Computed values

Hf₃Zr₂S₆Te₄ [No. 8], two-dimensional structure, 1 layer by HSE06+D3(BJ) (remark: doubtful: it includes the strain energy of another functional's geometry) -> formation energy from the elements -1.3 eV atom⁻¹
Ti₂ZnN MAX phase by PBEsol+DMFT -> largest long-lived d-shell local moment in the paramagnetic state 0.090 μB, largest instantaneous d-electron local moment 1.574 μB
LiYW₂O₈ [No. 13], W(Y)⁰, 48-atom cell, from the pure elements by optB86b-vdW (remark: doubtful: it includes the strain energy of another functional's geometry) -> formation energy 7.2 eV
Mn₈Al₇As [No. 139], close pair by HISS (remark: doubtful: it includes the strain energy of another functional's geometry) -> defect pairing energy (negative when pairing is favourable) -0.396 eV
(110) Zr₃Fe₂Cu surface [No. 123], 8.8 Å film by PBEsol -> density of states within about 0.2 eV of the Fermi energy 0.856 states/eV per atom
InGaSTe [No. 187], Te(S)⁰, 32-atom cell, from the pure elements by r2SCAN+D3(BJ) -> formation energy 0.4 eV
Sr₄Pd₆Cu₂SnSb₇ [No. 1], close pair by HSE06 (remark: doubtful: it includes the strain energy of another functional's geometry) -> defect pairing energy (negative when pairing is favourable) -0.024 eV
CaPdMnGe2 [I-4m2] by PBEsol -> elastic stiffness constant C13 69.80 GPa, elastic stiffness constant C33 155.3 GPa, elastic stiffness constant C44 44.35 GPa, maximum local spin moment 3.002 μB, Hill-averaged Poisson ratio 0.305, longitudinal acoustic velocity (polycrystalline average) 4.580 km/s
(110) ZrAg₅ surface [No. 12], 11.0 Å film by PBEsol -> surface energy 1.5 J m⁻²
Al₆P₃AsSb₂ [No. 6], P(Al)⁰ (site 5 of 6), 24-atom cell, from the pure elements by PBEsol -> formation energy 2.4 eV
(112̄0) ScAuGa surface [No. 194], 8.8 Å film by LDA (remark: doubtful: it includes the strain energy of another functional's geometry) -> surface energy 1.9 J m⁻²
Fe₂Ir₉Ni [No. 123], V(Ni)⁰, 48-atom cell, from the pure elements by PBEsol (remark: doubtful: the cells may be in different spin or electronic states, so their differences needn't come from the stated change) -> formation energy 1.8 eV
Zr₃N₄ [No. 166], V(Zr)⁰ (6-fold site), 28-atom cell by r2SCAN+rVV10 (remark: doubtful: the moment doesn't fit the electron count, so bands are partly filled on this k-mesh) -> net spin magnetisation per cell 3.143 μB, maximum local spin moment 0.310 μB
Ga₄AlP₃As₂ [No. 8], Al(As)⁰ (next to 2 Al and 2 Ga), 30-atom cell by HSE06 (remark: doubtful: the moment doesn't fit the electron count, so bands are partly filled on this k-mesh) -> calculated widest gap in the density of states around E_F 0.559 eV, calculated gap between the highest occupied and lowest unoccupied levels 0.000 eV, net spin magnetisation per cell 1 μB, maximum local spin moment 0.134 μB
MgSc₆Cu₅ [No. 65], V(Cu)⁰ (site 3 of 3), 36-atom cell, from the pure elements by r2SCAN+D3(BJ) -> formation energy 1.2 eV
(101̄1) μ-Ta₇Ni₆ surface, 8.3 Å film by r2SCAN+rVV10 -> density of states within about 0.2 eV of the Fermi energy 1.014 states/eV per atom
MnFe2Al3 [P4/mmm], (101) surface, 5.4 Å film by PBEsol -> surface energy 2.5 J m⁻²
Mg₅Pd₄In₄ [No. 87] by SevenNet-0 (machine-learned potential) -> volume per atom 20 Å³ per atom
(100) SrCuPtGe₂ surface [No. 119], 8.6 Å film by r²SCAN -> calculated VBM–CBM gap 0.0 eV
Mo₆C₂AsP [No. 38] by LDA (remark: doubtful: it includes the strain energy of another functional's geometry) -> formation energy from the elements -0.2 eV atom⁻¹
Pd₂AgGa, (110) thin film, about 8 Å thick, with Cu for the outermost Ag by r²SCAN (remark: doubtful) -> density of states within about 0.2 eV of the Fermi energy 0.323 states/eV per atom
PdZrMoSe6 [Cm], neutral Se vacancy (site 5 of 6), 27-atom cell by r²SCAN -> density of states within about 0.4 eV of the Fermi energy 0.320 states/eV per atom
Cu₃SbS₄ [No. 215], Ge(Sb), 1 in 4 by LDA -> density of states within about 0.4 eV of the Fermi energy 0.423 states/eV per atom
Ta₃V₃Si₂Ge [No. 174] by PBEsol -> volume per atom 15 Å³ per atom